Calculated properties

At the r²SCAN level, CuGa2LaPd2 (No. 65) shows a real part of the dielectric function at 633 nm of -5.1 and an imaginary part of the dielectric function at 633 nm of 13.
At the r²SCAN level, UNpFeIr (F-43m) shows a Drude plasma frequency of 1.74 eV, a root-mean-square Fermi velocity of 1.97 ×10⁵ m/s, a ρ_0 × λ of 34.4 ×10⁻¹⁶ Ω m² and a degree of transport spin polarisation of 86 %.
According to r²SCAN, Ca6O17P4Ra (No. 166) has an in-plane electron effective mass m*_ab of 0.61 m_0 and a m_e*[001] of 0.56 m_0.
According to r²SCAN, BaCaO6Ti2 (No. 38) has an E_f of -3.40 eV per atom.
At the r²SCAN level, RhHg2 (P4/mmm) shows an interband ε_2 at 3 eV of 8.8 and an interband ε_2 at 5 eV of 8.4.
According to r²SCAN+rVV10, Al2AsSe4 (No. 126) has an electric field gradient V_zz at As of -18.4 ×10²¹ V/m², a η of the EFG at As of 0.00, an absolute value of the nuclear quadrupole coupling constant of arsenic of 139 MHz, a position of the highest-frequency peak in the arsenic NQR spectrum of 69.3 MHz, an electric field gradient V_zz at Se of -9.29 ×10²¹ V/m² and a η of the EFG at Se of 0.96.
According to r²SCAN, the 121Sb Mössbauer resonance in SSbSc2 (No. 160) has a Sb IS vs. InSb of 1.13 mm/s, an e²qQ for Sb of 1.74 mm/s, an electric field gradient V_zz at Sb of -3.97 ×10²¹ V/m² and a η of the EFG at Sb of 0.00.
At the r²SCAN level, BiInO6Te (No. 163) shows a bulk modulus K of 138 GPa.
According to r²SCAN+rVV10, HfRb2S4 (No. 61) has an effective electron mass in the b direction of 1.6 m_0, an electron effective mass m_e* along the a direction of 3.1 m_0 and a m_e*[001] of 14 m_0.
At the r²SCAN+rVV10 level, ScPSe4 (C2/m) shows a CBM effective mass of 0.72 m_0.
At the r²SCAN level, Al2Ba3O8Sc (No. 12) shows a number of 2p electrons per oxygen atom in filled states of 5.2 and an oxygen 2p band centre (filled states only, valence band top at zero) of -1.59 eV.
According to r²SCAN, O3Sr (No. 41) has a r²SCAN energy gap without spin-orbit interaction of 2.88 eV.